Computed values

PbReO4Cl in Pmn21 | r²SCAN shifted to the HSE06 gap + spin-orbit coupling | a-axis refractive index at 589 nm 2.24 | index of refraction along b at a wavelength of 589 nm 2.24 | refractive index n_c at 589 nm 2.19
Ba5Nb2O9(O2) in C2/c, #15 | r²SCAN shifted to the HSE06 gap | refractive index at 3° from [001] at a wavelength of 589 nm 2.03 | index of refraction along b at a wavelength of 589 nm 2.03 | refractive index at 589 nm nearly normal to the bc plane 2.04
K2AcPuSe4 in P2/m, #10 | r²SCAN+rVV10 shifted to the HSE06 gap | refractive index at 589 nm for light polarized nearly perpendicular to the ab plane 2.12 | refractive index for 589 nm light polarised at an angle of 3° to the a-axis 2.28 | index of refraction along b at a wavelength of 589 nm 2.32
Ca2VF8 in C2/m, #12 | r²SCAN+U shifted to the HSE06 gap | index of refraction along b at a wavelength of 589 nm 1.51 | refractive index at 47° from [001] at a wavelength of 589 nm 1.54 | refractive index for 589 nm light polarised at an angle of 27° to the a-axis 1.61
ordered ZnTe0.2Se0.8 in I-4m2, #119 | r²SCAN shifted to the HSE06 gap | n_o(589 nm) 2.80 | refractive index n_c at 589 nm 2.76
RbKNpO4 in I4mm, #107 | r²SCAN shifted to the HSE06 gap | n_o(589 nm) 1.94 | refractive index n_c at 589 nm 1.92
C3H16N6O2S3 in C2/c, #15 | r²SCAN+rVV10 shifted to the HSE06 gap | refractive index for 589 nm light polarised at an angle of 33° to the a-axis 1.78 | index of refraction along b at a wavelength of 589 nm 1.81 | refractive index at 31° from [001] at a wavelength of 589 nm 1.84
C7H15BrN2O in P21, #4 | r²SCAN+rVV10 shifted to the HSE06 gap | refractive index for 589 nm light polarised at an angle of 31° to the a-axis 1.58 | refractive index at 15° from [001] at a wavelength of 589 nm 1.59 | index of refraction along b at a wavelength of 589 nm 1.64
KCm(NH2)4 in C2/c | r²SCAN shifted to the HSE06 gap | refractive index for 589 nm light polarised at an angle of 45° to the a-axis 1.70 | refractive index at 15° from [001] at a wavelength of 589 nm 1.74 | index of refraction along b at a wavelength of 589 nm 1.74
Rb2NaInAs2 in Ibam | r²SCAN+rVV10 shifted to the HSE06 gap | a-axis refractive index at 589 nm 3.04 | index of refraction along b at a wavelength of 589 nm 3.12 | refractive index n_c at 589 nm 3.28
C4H7LiO2 in P21/c, #14 | r²SCAN+rVV10 shifted to the HSE06 gap | refractive index for 589 nm light polarised at an angle of 36° to the a-axis 1.49 | refractive index at 33° from [001] at a wavelength of 589 nm 1.55 | index of refraction along b at a wavelength of 589 nm 1.57
SrFeSn(PO4)3 in R-3, #148 | r²SCAN+U shifted to the HSE06 gap | n_o(589 nm) 1.70 | refractive index n_c at 589 nm 1.72
RbCeSn2Cl8 in C2/m, #12 | r²SCAN+U shifted to the HSE06 gap | a-axis refractive index at 589 nm 1.69 | index of refraction at 589 nm for light polarized perpendicular to the ab-plane 1.73 | index of refraction along b at a wavelength of 589 nm 1.75
Tl3Mn2PaSe6 in C2/m, #12 | r²SCAN+rVV10 shifted to the HSE06 gap | refractive index at 589 nm for light polarized nearly perpendicular to the ab plane 3.84 | index of refraction along b at a wavelength of 589 nm 3.87 | refractive index for 589 nm light polarised at an angle of 8° to the a-axis 3.87
KMnTiCl6 in C2/c, #15 | r²SCAN+U+rVV10 shifted to the HSE06 gap | refractive index at 22° from [001] at a wavelength of 589 nm 1.75 | refractive index for 589 nm light polarised at an angle of 23° to the a-axis 1.78 | index of refraction along b at a wavelength of 589 nm 1.79
Tl4ThTe4 in C2/m, #12 | r²SCAN+rVV10 shifted to the HSE06 gap | index of refraction along b at a wavelength of 589 nm 4.14 | refractive index for 589 nm light polarised at an angle of 6° to the a-axis 4.21 | refractive index at 589 nm for light polarized nearly perpendicular to the ab plane 4.29
RbCmS2 in P63/mmc, #194 | r²SCAN+rVV10 shifted to the HSE06 gap | n_o(589 nm) 2.40 | refractive index n_c at 589 nm 2.23
CuIrS2 in C2/m, #12 | r²SCAN shifted to the HSE06 gap | refractive index for 589 nm light polarised at an angle of 5° to the a-axis 4.04 | refractive index at 589 nm for light polarized nearly perpendicular to the ab plane 4.22 | index of refraction along b at a wavelength of 589 nm 4.69
Ba3H5Cl in Cmcm | r²SCAN shifted to the HSE06 gap | a-axis refractive index at 589 nm 1.96 | index of refraction along b at a wavelength of 589 nm 1.95 | refractive index n_c at 589 nm 1.96
FeTaTe3 in P21/m, #11 | r²SCAN+rVV10 shifted to the HSE06 gap | index of refraction along b at a wavelength of 589 nm 2.80 | refractive index at 56° from [001] at a wavelength of 589 nm 3.28 | refractive index for 589 nm light polarised at an angle of 32° to the a-axis 4.07
Ba3PtAl10O20 in C2/m, #12 | r²SCAN shifted to the HSE06 gap | refractive index at 589 nm nearly normal to the bc plane 1.75 | index of refraction along b at a wavelength of 589 nm 1.76 | refractive index at 8° from [001] at a wavelength of 589 nm 1.79
BiMnGeO5 in C2/c, #15 | r²SCAN+U shifted to the HSE06 gap | index of refraction along b at a wavelength of 589 nm 2.18 | refractive index for 589 nm light polarised at an angle of 9° to the a-axis 2.22 | refractive index at 589 nm for light polarized nearly perpendicular to the ab plane 2.28
K2SnSbH in P21/m, #11 | r²SCAN+rVV10 shifted to the HSE06 gap | refractive index for 589 nm light polarised at an angle of 47° to the a-axis 2.56 | refractive index at 35° from [001] at a wavelength of 589 nm 2.99 | index of refraction along b at a wavelength of 589 nm 4.06
Ca2ZrTiGe2O10 in P-1, #2 | r²SCAN shifted to the HSE06 gap | refractive index for 589 nm light polarised at an angle of 39° to the b-axis 1.89 | refractive index for 589 nm light polarised at an angle of 15° to the a-axis 1.91 | refractive index at 19° from [001] at a wavelength of 589 nm 2.02